Calculations on an O atom (bonded to 3 In and 1 Zn; 2.81 Å from the defect) at interstitial H (charge +1; as a hydroxyl; nearest metals Zn at 2.2 Å, In at 2.5 Å, Zn at 2.5 Å, In at 2.5 Å and In at 2.6 Å) in a-InGaZnO (In:Ga:Zn = 5:1:6) with DFT-r2SCAN (remark: such values missed their lab check; a learned potential made the glass) yield a NQCC C_Q for ¹⁷O of 1.58 MHz and an EFG asymmetry parameter η of 0.67.

Calculations on the reaction Hf(CH3O)(MeCp)2(NH3)* → Hf(CH3O)(MeCp)2* + NH3* on Hf/N-terminated HfN(100) with RPBE//rev-vdW-DF2 (remark: this method puts whole depositions too far uphill) yield a Δ$_{r}$E for separately adsorbed species of -0.86 eV.

With transition-state theory on r2SCAN+rVV10, we obtain for a single Cr adatom on Al(111) (remark: this method missed its lab check on barriers; only a scale, as the barrier is under 3 kT) a k$_{hop}$ per path along the easiest direction (T = 25 °C) of 7.4e+11 s⁻¹, a k$_{hop}$ per path along the easiest direction (T = 100 °C) of 9.2e+11 s⁻¹, a k$_{hop}$ per path along the easiest direction (T = 250 °C) of 1.2e+12 s⁻¹ and a k$_{hop}$ per path along the easiest direction (T = 400 °C) of 1.4e+12 s⁻¹.

Calculations on a surface Ge atom (bonded to 3 Ge, and to Si of the adsorbate; 1.6 Å below the adsorbate-free surface's top heavy atom) beside reacted Si2H6 (split into H3OSi (with OH from the slab, on Ge) and H4Si (with no bond to the surface)) on dimerized Ge(100) (2×1) fully covered by OH/H pairs, one per dimer, with the OH groups in line along one side of the row (θ = 0.78 nm⁻²) with r2SCAN on r2SCAN+rVV10 geometries (remark: other products may be lower) yield a ground-state Bader charge of Ge of -0.17 e and a Bader charge of Ge with the core hole (hole charge included) of -0.63 e.